First-principles data

Calculations on the gas-phase ion-pair formation e⁻ + BMe2(NHtBu) → BMe2⁻ + NHtBu⁺ (rearranged) + e⁻ with r²SCAN-D4//ωB97X-D3(BJ) (remark: not checked against measurements) yield a thermochemical threshold energy at 0 K of 10.32 eV.
Calculations on the gas-phase dissociative ionization e⁻ + TaO2Cl → TaOCl + O⁺ + 2 e⁻ with r²SCAN-D4//ωB97X-D3(BJ) (remark: not checked against measurements; a ground state's spin is unsure; lacks the spin-orbit correction) yield a thermochemical threshold energy at 0 K of 20.77 eV.
With B2GP-PLYP-D3(BJ)//ωB97X-D3(BJ), we obtain for the process e⁻ + SeCl(NH<sub>2</sub>) → SeCl⁻ + NH<sub>2</sub> (DEA, gas phase) (remark: not checked against measurements) a thermochemical threshold energy at 0 K of 0.17 eV.
With r²SCAN-D4//ωB97X-D3(BJ), we obtain for NiPr<sub>2</sub>⁻ formation via Zn atom loss upon electron attachment to gas-phase Zn(NiPr<sub>2</sub>) (remark: not checked against measurements) a thermochemical threshold energy at 0 K of -0.10 eV.
With r²SCAN-D4//ωB97X-D3(BJ), we obtain for the gas-phase EI fragmentation pathway MoO<sub>2</sub>Cl<sub>2</sub> + e⁻ → MoOCl<sub>2</sub> + O⁺ + 2e⁻ (remark: not checked against measurements) a thermochemical threshold energy at 0 K of 20.09 eV.
With PBE0-D3(BJ)//ωB97X-D3(BJ), we obtain for the gas-phase dissociative ionization e⁻ + SnMe(SiH3) → Sn(SiH3) + CH3⁺ + 2 e⁻ (remark: not checked against measurements) a thermochemical threshold energy at 0 K of 12.22 eV.
Calculations on the gas-phase dissociative electron attachment e⁻ + SiMe2(OSiH3) → SiMe(OSiH3) + CH3⁻ with CCSD(T)//ωB97X-D3(BJ) (remark: not checked against measurements) yield a thermochemical threshold energy at 0 K of 2.22 eV.
Calculations on e + ReO<sub>2</sub>F<sub>3</sub> → F + ReO<sub>2</sub>F<sub>2</sub>+ + 2e (dissociative ionization, gas phase) with B2GP-PLYP-D3(BJ)//ωB97X-D3(BJ) (remark: not checked against measurements) yield a thermochemical threshold energy at 0 K of 13.29 eV.
With ωB97M-V//ωB97X-D3(BJ), we obtain for the gas-phase dissociative electron attachment e⁻ + CoCp(PH3) → Co(PH3) + Cp⁻ (remark: not checked against measurements; a ground state's spin is unsure) a thermochemical threshold energy at 0 K of 2.17 eV.
With B2GP-PLYP-D3(BJ)//ωB97X-D3(BJ), we obtain for the gas-phase dissociative electron attachment e⁻ + SeCl(OEt) → SeCl + OEt⁻ (remark: not checked against measurements) a thermochemical threshold energy at 0 K of 0.74 eV.
Calculations on the gas-phase dissociative ionization e⁻ + BH2(CF3) → BH2 + CF3⁺ + 2 e⁻ with CCSD(T)//ωB97X-D3(BJ) (remark: not checked against measurements) yield a thermochemical threshold energy at 0 K of 13.45 eV.
Calculations on the gas-phase dissociative electron attachment e⁻ + CFClBrI → CClBrI⁻ + F with B2GP-PLYP-D3(BJ)//ωB97X-D3(BJ) (remark: not checked against measurements) yield a thermochemical threshold energy at 0 K of 2.07 eV.
Calculations on the gas-phase dissociative ionization e⁻ + PtCl → Pt + Cl⁺ + 2 e⁻ with CCSD(T)//ωB97X-D3(BJ) (remark: not checked against measurements; a ground state's spin is unsure) yield a thermochemical threshold energy at 0 K of 16.15 eV.
With r²SCAN-D4//ωB97X-D3(BJ), we obtain for OH⁻ formation via Cr atom loss upon electron attachment to gas-phase Cr(OH) (remark: not checked against measurements) a thermochemical threshold energy at 0 K of 2.00 eV.
With B2GP-PLYP-D3(BJ)//ωB97X-D3(BJ), we obtain for the gas-phase DEA reaction TaH<sub>2</sub> + e⁻ → TaH + H⁻ (remark: not checked against measurements; a ground state's spin is unsure) a thermochemical threshold energy at 0 K of 2.19 eV.
Calculations on the gas-phase dissociative ionization e⁻ + SnHBr → SnH⁺ + Br + 2 e⁻ with B2GP-PLYP-D3(BJ)//ωB97X-D3(BJ) (remark: not checked against measurements) yield a thermochemical threshold energy at 0 K of 10.60 eV.
With PBE0-D3(BJ)//ωB97X-D3(BJ), we obtain for the gas-phase dissociative electron attachment e⁻ + CH3CF=CH2 → CH3CCH2 + F⁻ (parent molecule: 2-fluoropropene) (remark: not checked against measurements) a thermochemical threshold energy at 0 K of 2.00 eV.
With CCSD(T)//ωB97X-D3(BJ), we obtain for the gas-phase electron-impact dissociative ionization Te(CF<sub>3</sub>)Cl + e⁻ → CF<sub>3</sub>⁺ + TeCl + 2e⁻ (remark: not checked against measurements) a thermochemical threshold energy at 0 K of 11.11 eV.
Calculations on the gas-phase dissociative electron attachment e⁻ + EtCHO → C2H5 + HCO⁻ (parent molecule: propanal) with r²SCAN-D4//ωB97X-D3(BJ) (remark: not checked against measurements) yield a thermochemical threshold energy at 0 K of 3.04 eV.
Calculations on the gas-phase DEA reaction CrO<sub>3</sub> + e⁻ → CrO<sub>2</sub>⁻ + O with CCSD(T)//ωB97X-D3(BJ) (remark: not checked against measurements; a large triples correction) yield a thermochemical threshold energy at 0 K of 2.44 eV.
With CCSD(T)//ωB97X-D3(BJ), we obtain for the gas-phase dissociative ionization e⁻ + SiF2(OEt) → SiF2 + OEt⁺ (rearranged) + 2 e⁻ (remark: not checked against measurements) a thermochemical threshold energy at 0 K of 9.20 eV.
With r²SCAN-D4//ωB97X-D3(BJ), we obtain for e + GaCl<sub>2</sub> → Cl + GaCl+ + 2e (dissociative ionization, gas phase) (remark: not checked against measurements) a thermochemical threshold energy at 0 K of 12.07 eV.
With r²SCAN-D4//ωB97X-D3(BJ), we obtain for the gas-phase ion-pair formation e⁻ + LuMe → Lu⁺ + CH3⁻ + e⁻ (remark: not checked against measurements) a thermochemical threshold energy at 0 K of 8.93 eV.
Calculations on the gas-phase dissociative ionization e⁻ + Ga(allyl)3 → Ga(allyl)2⁺ + allyl + 2 e⁻ with B2GP-PLYP-D3(BJ)//ωB97X-D3(BJ) (remark: not checked against measurements) yield a thermochemical threshold energy at 0 K of 8.39 eV.
With ωB97M-V//ωB97X-D3(BJ), we obtain for the gas-phase ion-pair formation e⁻ + CuCp(PF3) → Cu(PF3)⁺ + Cp⁻ + e⁻ (remark: not checked against measurements) a thermochemical threshold energy at 0 K of 8.42 eV.
With CCSD(T)//ωB97X-D3(BJ), we obtain for the electron-induced heterolytic cleavage SbClBr → SbBr⁺ + Cl⁻ in the gas phase (remark: not checked against measurements) a thermochemical threshold energy at 0 K of 7.81 eV.
Calculations on the gas-phase ion-pair formation e⁻ + RuMe2 → RuMe⁺ + CH3⁻ + e⁻ with B2GP-PLYP-D3(BJ)//ωB97X-D3(BJ) (remark: not checked against measurements; a ground state's spin is unsure) yield a thermochemical threshold energy at 0 K of 9.78 eV.
With PBE0-D3(BJ)//ωB97X-D3(BJ), we obtain for the gas-phase DEA reaction GaHBr<sub>2</sub> + e⁻ → GaBr<sub>2</sub>⁻ + H (remark: not checked against measurements) a thermochemical threshold energy at 0 K of -0.01 eV.
With PBE0-D3(BJ)//ωB97X-D3(BJ), we obtain for the gas-phase ion-pair process e⁻ + Sc(NCO)<sub>3</sub> → Sc(NCO)<sub>2</sub>⁺ + NCO⁻ + e⁻ (remark: not checked against measurements) a thermochemical threshold energy at 0 K of 8.53 eV.
With B2GP-PLYP-D3(BJ)//ωB97X-D3(BJ), we obtain for the gas-phase ion-pair formation e⁻ + Sn(NMe2) → Sn⁺ + NMe2⁻ + e⁻ (remark: not checked against measurements) a thermochemical threshold energy at 0 K of 9.21 eV.
Calculations on the gas-phase dissociative electron attachment e⁻ + Si(OtBu)3 → Si(OtBu)2 + OtBu⁻ with PBE0-D3(BJ)//ωB97X-D3(BJ) (remark: not checked against measurements) yield a thermochemical threshold energy at 0 K of 1.31 eV.
Calculations on the gas-phase dissociative ionization e⁻ + TaClBr2 → TaClBr + Br⁺ + 2 e⁻ with ωB97M-V//ωB97X-D3(BJ) (remark: not checked against measurements; a ground state's spin is unsure) yield a thermochemical threshold energy at 0 K of 15.76 eV.